Task: estimate the EV93 result for a mercury dopant on an indium site in Sc4InAlN6 in P3m1, No. 156 (substituted fraction x = 1/4) (remark: doubtful).
Answer: net spin magnetisation per cell 0.322 μB and maximum atom-resolved spin moment 0.030 μB

Task: estimate the GGA-PBEsol result for a silicon dopant on an arsenic site in SrAsH in P2_1/m, No. 11 (substituted fraction x = 1/16) (remark: doubtful).
Answer: net spin magnetisation per cell 0.500 μB and maximum atom-resolved spin moment 0.031 μB

Task: estimate the GGA-PBEsol result for a neutral zinc-on-bismuth antisite defect (site 1 of 2) in ZnBi2MnO6 in R3, No. 146 (30-atom supercell).
Answer: net spin magnetisation per cell 8 μB and maximum atom-resolved spin moment 2.393 μB

Q: What does r²SCAN give for an aluminum dopant on a germanium site (site 2 of 2) in Co2Ge3O8 in C2/m, No. 12 (substituted fraction x = 1/6)?
A: The net spin magnetisation per cell is 13 μB.

Task: estimate the GGA-PBEsol result for an aluminum dopant on a tin site in Cd2HfSnO6 in R3, No. 146 (substituted fraction x = 1/4) (remark: doubtful: the moment doesn't fit the electron count, so bands are partly filled on this k-mesh).
Answer: net spin magnetisation per cell 0.849 μB and maximum atom-resolved spin moment 0.083 μB

Task: estimate the vdW-DF-cx result for a hydrogen dopant on an oxygen site (site 3 of 6) in δ′-strontium metasilicate (substituted fraction x = 1/24).
Answer: net spin magnetisation per cell 1 μB and maximum atom-resolved spin moment 0.449 μB

Task: estimate the r²SCAN+rVV10 result for a neutral vacancy on the oxygen sublattice in 2H-silver nickel oxide in P6_3/mmc, No. 194 (32-atom supercell).
Answer: net spin magnetisation per cell 8 μB

Q: What does TASK give for a neutral vacancy on the calcium sublattice in Ca2LaAgF8 in I4/mmm, No. 139 (24-atom supercell)?
A: The net spin magnetisation per cell is 2 μB and the maximum atom-resolved spin moment is 0.634 μB.